DFT results

Calculations on Ca2CdSnF8 (P4mm) with r2SCAN+D3(BJ) yield a computed E_gap of 2.81 eV.